First-principles data

B2 O6 Pt1 Sr1 (R-3, rhombohedral), +3% biaxial strain in the (11-20) plane, other dimensions held by r²SCAN0 -> calculated band-gap energy 4.9 eV